polar orthorhombic (Pca21) Hf0.5Zr0.5O2 with Mg on 9.38% of the cation sites and compensating vacancies on 4.69% of the O sites, stress-free, one quasi-random Zr15Hf14Mg3O61 cell, single domain, axis 1 the long one and 3 along the polarization as counted from fluorite | r2SCAN+rVV10 | clamped-ion piezoelectric constant e33 0.50 C/m² | internal-strain part of the piezoelectric constant e33 -1.36 C/m² | clamped-ion elastic constant C33 431 GPa
wurtzite AlN doped with 8.33% Sb on the cation sites, cell and ions relaxed to zero stress, one Al44Sb4N48 SQS cell, single ferroelectric domain | r2SCAN+rVV10 | clamped-ion piezoelectric constant e33 -0.52 C/m² | internal-strain part of the piezoelectric constant e33 1.33 C/m² | clamped-ion elastic constant C33 423 GPa
Hf0.5Zr0.5O2 (polar orthorhombic Pca2₁) doped with Zn on 3.12% of the cation sublattice and charge-balanced by vacancies on 1.56% of O sites, Zr16Hf15ZnO63 SQS (one configuration), (111) film, in-plane strain -2% biaxial, single domain, long axis labelled 1, polarization axis labelled 3 with its sense taken from the fluorite parent | r2SCAN+rVV10 | clamped-ion piezoelectric constant e33 0.60 C/m² | internal-strain part of the piezoelectric constant e33 -2.52 C/m² | clamped-ion elastic constant C33 451 GPa
wurtzite Al0.67Sc0.33N with 2.08% Ca and 2.08% Hf on the cation sublattice, cell and ions relaxed to zero stress, one Al30Sc16HfCaN48 SQS cell, single ferroelectric domain | r2SCAN+rVV10 | clamped-ion piezoelectric constant e33 -0.50 C/m² | internal-strain part of the piezoelectric constant e33 3.09 C/m² | clamped-ion elastic constant C33 356 GPa
wurtzite GaN with 25% Zn and 12.5% Nb on the cation sublattice, cell and ions relaxed to zero stress, one Ga30Zn12Nb6N48 SQS cell, single ferroelectric domain | r2SCAN+rVV10 | clamped-ion piezoelectric constant e33 -0.99 C/m² | internal-strain part of the piezoelectric constant e33 2.07 C/m² | clamped-ion elastic constant C33 415 GPa
wurtzite GaN with 12.5% Zn and 12.5% Zr on the cation sublattice, cell and ions relaxed to zero stress, one Ga36Zn6Zr6N48 SQS cell, single ferroelectric domain | r2SCAN+rVV10 | clamped-ion piezoelectric constant e33 -0.91 C/m² | internal-strain part of the piezoelectric constant e33 2.59 C/m² | clamped-ion elastic constant C33 408 GPa
wurtzite Al0.75Sc0.25N doped with 8.33% Ga on the cation sites, (0001) film, biaxial strain ε = -2%, one Al32Sc12Ga4N48 quasirandom cell, no domain walls | r2SCAN+rVV10 | clamped-ion piezoelectric constant e33 -0.67 C/m² | internal-strain part of the piezoelectric constant e33 2.22 C/m² | clamped-ion elastic constant C33 422 GPa
wurtzite GaN with 8.33% Mg and 4.17% Nb on the cation sublattice, cell and ions relaxed to zero stress, one Ga42Mg4Nb2N48 SQS cell, single ferroelectric domain | r2SCAN+rVV10 | clamped-ion piezoelectric constant e33 -0.86 C/m² | internal-strain part of the piezoelectric constant e33 1.80 C/m² | clamped-ion elastic constant C33 436 GPa